Calculated properties

When the band of the symmetric Si-Cl stretch of Cl bonded to Si (one mode per cell) at the reacting site before the step O-H* + O-SiCl3* → (O)2SiCl2* + HCl (earlier: SiCl4 binds at O-H and loses Cl as HCl) on amorphous SiO2 with 4.1 OH/nm² (cell area 1.5 nm²) is calculated with PBEsol (remark: one small patch, and a learned potential made the glass), the average length of the stretching bonds is 2.027 Å.
We ran rev-vdW-DF2 on the band of the symmetric N-H stretch of hydrogen-bonded NH2 bonded to Si (mixed with the N-H stretch of weakly hydrogen-bonded NH bonded to two Si; one mode per cell) at the reacting site after the step N-H* + N-Hf(NH2)3* → (N)2Hf(NH2)2* + NH3 (earlier: HfCl4 binds at N-H and loses Cl as HCl, then NH3 replaces the grafted group's Cl with NH2, releasing HCl (three times)) on β-Si3N4(0001) functionalized with NH2 at 6.0/nm² and NH at 6.0/nm² (cell area 1.5 nm²) (remark: the product may have lower forms) and found that its average length of the stretching bonds is 1.027 Å.
We ran PBEsol on the band of the symmetric Ru-C stretch of CH2 bonded to C and Ru (one mode per cell) at the reacting site after the step Ru(dmbd)(CO)3 → Ru(dmbd)(CO)2* + CO* (dmbd = 2,3-dimethylbutadiene) on bare Mo(110) (1.1 nm² cell) (remark: the product may have lower forms) and found that its average length of the stretching bonds is 2.165 Å.
We ran PBEsol on the band of the Ta-Cl stretch of Cl bonded to Ta (one mode per cell) at the reacting site after the step O-H* + TaCl5 → O-TaCl4* + HCl on hydroxylated m-HfO2(-111) with 2.3 terminal and 2.3 bridging OH groups per nm² (cell area 1.3 nm²) (remark: the product may have lower forms) and found that its average length of the stretching bonds is 2.323 Å.
When the band of the S-H stretch of weakly hydrogen-bonded SH2 bonded to Zn (the higher in wavenumber of 2 such; one mode per cell) at the reacting site after the step S-H* + MoO2Cl2 → S-MoO2Cl* + HCl on sphalerite-type ZnS(110) with a 2:1 mix of molecular and dissociated (SH + H) H2S, totaling one molecule per surface Zn (cell area 1.2 nm²) is calculated with PBEsol (remark: the product may have lower forms), the average length of the stretching bonds is 1.378 Å.
We ran r2SCAN+rVV10 on the band of the antisymmetric Al-C stretch of CH3 bonded to Al (mixed with the skeletal bend at Al bonded to two C and two O; one mode per cell) at the reacting site before the step O-H* + O-AlMe2* → (O)2AlMe* + CH4 (earlier: AlMe3 monomer binds at O-H and loses Me as CH4) on amorphous InGaZnO4 with 6.9 OH/nm² (cell area 1.2 nm²) (remark: one small patch, and a learned potential made the glass) and found that its average length of the stretching bonds is 1.967 Å.
We ran PBEsol on the band of the Ge-H stretch of GeH bonded to Ge and two Si (one mode per cell) at the reacting site after the step GeH4(g) → GeH3* + H* (at two bonded surface atoms (bare Ge and bare Ge)) on otherwise H-covered Si(110) (1.3 nm² cell) (remark: the product may have lower forms) and found that its average length of the stretching bonds is 1.549 Å.
When the band of the O-H stretch of weakly hydrogen-bonded OH bonded to three La (the lower in wavenumber of 2 such; one mode per cell) at the reacting site after the step O-HfCl3* + H2O → O-HfCl2(OH)* + HCl (earlier: HfCl4 binds at O-H and loses Cl as HCl) on hydroxyl-covered (0001) facet of hexagonal-phase La2O3 (10.0 OH/nm²) (cell area 1.2 nm²) is calculated with rev-vdW-DF2 (remark: one of several forms of this termination; the product may have lower forms), the average length of the stretching bonds is 0.981 Å.